{"compound": "a-InGaZnO4 at a low density of 5.24 g/cm³", "system": "Zn atom (bonded to 4 O at 1.93 to 2.08 Å), non-defective cell, melt-quench realization 5", "method": "HSE06 on r2SCAN geometries", "remark": "such values missed their lab check; a learned potential made the glass", "⁶⁷Zn NQCC (C_Q) [MHz]": 20.9}